[PBEsol] GaAl2InSb3As (Pm), -1% equibiaxial strain in (001): strain energy Es = 1.948 meV/atom, average of the two in-plane principal stresses (tension taken as positive) = -1.056 GPa
[MACE-MPA-0 (machine-learned potential)] In4Au5AgSb4 (P-1), +1.5% equibiaxial strain in (100): strain energy Es = 2.025 meV/atom, average of the two in-plane principal stresses (tension taken as positive) = 0.859 GPa
[SevenNet-l3i5 (machine-learned potential)] InNi2U (Fm-3m), +1.2% equibiaxial strain in (001): strain energy Es = 2.606 meV/atom, average of the two in-plane principal stresses (tension taken as positive) = 2.055 GPa
[Tersoff (force field)] β-BeO, -3% axial strain in the [100] direction: strain energy Es = 8.373 meV/atom, axial stress under uniaxial loading (tensile positive) = -11.11 GPa
[r²SCAN] Al3Co3NbTa (P4mm), +2% equibiaxial strain in (001): strain energy Es = 6.208 meV/atom, average of the two in-plane principal stresses (tension taken as positive) = 3.806 GPa
[MEAM (force field)] L12 Pt3Co, +0.75% axial strain in the [110] direction: strain energy Es = 0.506 meV/atom, axial stress under uniaxial loading (tensile positive) = 1.482 GPa
[SOGGA] Cd3Hg2Te5 (R3m), -1% equibiaxial strain in (11-20): strain energy Es = 1.537 meV/atom, average of the two in-plane principal stresses (tension taken as positive) = -0.661 GPa
[r²SCAN] K2NiF4-type Ca2GeO4, +1.5% axial strain in the [110] direction: strain energy Es = 1.657 meV/atom, axial stress under uniaxial loading (tensile positive) = 3.312 GPa
[PBEsol] Ga2AlCu4BS8 (C2), -1% equibiaxial strain in (001): strain energy Es = 1.962 meV/atom, average of the two in-plane principal stresses (tension taken as positive) = -1.780 GPa
[PET-OMat-S (machine-learned potential)] AuNaO2 (Cmcm), +3% axial strain in the [010] direction: strain energy Es = 3.542 meV/atom, axial stress under uniaxial loading (tensile positive) = 2.404 GPa
[rigid-ion Morse (force field)] SrMg4O5 (C2/m), +1.5% biaxial strain in the (001) plane: strain energy Es = 3.049 meV/atom, average of the two in-plane principal stresses (tension taken as positive) = 2.805 GPa
[PBEsol] WSc6O12 (R-3), +2.4% equibiaxial strain in (0001) (remark: doubtful: two programs disagree under PBEsol): strain energy Es = 11.34 meV/atom
[SevenNet-l3i5 (machine-learned potential)] AgF, two-dimensional crystal, -2% in-plane biaxial strain: strain energy Es = 6.824 meV/atom, average in-plane stress (tensile positive) = -1.647 N/m
[EAM (force field)] AlPt12Fe3 (P4/mmm), (001) plane strained biaxially by +2.25%, remaining dimensions unchanged: strain energy Es = 24.82 meV/atom, average of the two in-plane principal stresses (tension taken as positive) = 11.79 GPa
[MACE-MPA-0 (machine-learned potential)] Ga2S3 (Cm), -0.8% axial strain in the [001] direction: strain energy Es = 0.173 meV/atom, axial stress under uniaxial loading (tensile positive) = -0.278 GPa
[MACE-MPA-0 (machine-learned potential)] Al3Co4Nb (I4/mmm), -2% equibiaxial strain in (001): strain energy Es = 4.389 meV/atom, average of the two in-plane principal stresses (tension taken as positive) = -2.786 GPa